Calculated properties

## Ag1 Ta1 Zr1 (P4/nmm, No. 129)
WC results
density of states within about 0.2 eV of the Fermi level: 0.899 states/eV per atom

## C4 Mo1 Nb1 Ti6 (R3m, No. 160)
SevenNet-l3i5 (machine-learned potential) results
energy of formation: -0.62 eV/atom

## Ag1 Al2 Ti1 (P-6m2, No. 187)
LDA results
energy of formation: -0.25 eV/atom

## Ta4W (R-3m), -4.5% uniaxial strain along [11-20], other dimensions held
MACE-MPA-0 (machine-learned potential) results
remark: without LO-TO splitting
top optical phonon: 184 cm-1

## K2CaCdSb2 (P-4m2)
r²SCAN results
volume: 34.8 Å³/atom

## PbWO3 (Pm-3m)
r²SCAN results
volume: 12.8 Å³/atom

## Hg2 Mg2 Se3 Te1 (P3m1, No. 156), biaxial ε∥ = -1%, (0001) plane
LDA results
volume: 28.3 Å³/atom

## Ge4 O9 Zn1 (C2, No. 5)
HISS results
calculated band gap: 5.27 eV

## Co3 Ni1 Ru4 (Im-3m, No. 229)
PBEsol results
energy of formation: 0.34 eV/atom

## Hg3ZnSeSTe2 (Amm2)
LDA results
volume: 28.4 Å³/atom

## SrCaPt3Zn (R3m), -0.75% uniaxial strain along [1-100]
r2SCAN+SOC results
volume: 19.0 Å³/atom

## B1 Co1 La1 N1 (P4/nmm, No. 129)
PBEsol results
elastic constant C44: 70.18 GPa
Poisson's ratio (Hill average): 0.307
longitudinal speed of sound in a polycrystal: 6.183 km/s
transverse speed of sound in a polycrystal: 3.263 km/s
elastic Debye temperature: 468.5 K

## InGa4P2Sb3 (R3m), on the lattice of InGa4P2As3
HSE12 results
remark: doubtful
calculated band gap: 0.56 eV

## Cd2 O1 Te1 (P3m1, No. 156), at p = 1 GPa
PBEsol results
density of states within about 0.2 eV of the Fermi level: 0.260 states/eV per atom
mean Fermi velocity: 3.845 10⁵ m/s

## Ba2 Ge2 Rh1 Ru1 (P-4m2, No. 115)
PET-OMat-S (machine-learned potential) results
shear modulus (Hill average): 29.15 GPa
Young's modulus (Hill average): 70.57 GPa
elastic constant C11: 97.94 GPa
elastic constant C12: 31.18 GPa
elastic constant C13: 22.45 GPa
elastic constant C33: 45.84 GPa

## Au3 Pd1 Pt2 (P-3m1, No. 164)
PBEsol results
elastic constant C33: 293.1 GPa
elastic constant C44: 32.40 GPa
highest zone-centre vibration of the computed cell: 191.9 cm⁻¹
Poisson's ratio (Hill average): 0.396
longitudinal speed of sound in a polycrystal: 3.842 km/s
transverse speed of sound in a polycrystal: 1.596 km/s

## Na2 Sb2 Th1 (P-3m1, No. 164)
mTASK results
remark: doubtful
hole mass (harmonic mean over directions): 0.474 m_e

## Al1 In1 S1 Se3 Zn1 (P1, No. 1)
r²SCAN results
mean electron mass: 0.20 m_e

## Mg2 Mo3 O8 (P6_3mc, No. 186)
PBEsol results
remark: doubtful: the cells may differ in a second way, such as a distortion that only some of them made, so their differences needn't come from the stated change
calculated band gap: 0.85 eV

## Cd1 Se4 Si1 Tl2 (I-42m, No. 121)
SOGGA11 results
remark: doubtful: it relaxed to a cell whose proportions differ from the given one's by over 8%
volume: 39.7 Å³/atom

## ZrPtSn (P-62m)
PBEsol+SOC results
remark: doubtful: the average over energy may be far from the value at the Fermi level itself, and can even change the other way
density of states within about 0.2 eV of the Fermi level: 0.606 states/eV per atom

## In4NAs3 (Amm2), on the lattice of In4NP3
PET-MAD-S 1.6 (machine-learned potential) results
lowest optical phonon at the zone centre (negative if imaginary): 18.90 cm⁻¹

## La1 Nb1 Ru3 Ta1 (I4/mmm, No. 139)
BEEF-vdW results
volume: 18.3 Å³/atom

## Cs1 F6 Li1 Ni1 (P312, No. 149), lattice parameters set to CsLiPdF6 values
DD-RSH-CAM results
calculated band gap: 8.69 eV